Computed values

We ran PBE on the (010) surface of Ti5VC6 (C2/m) (4.5 Å film) and found that its near-Fermi-level density of states (DOS, window half-width ≈ 0.2 eV) is 0.499 states/eV per atom.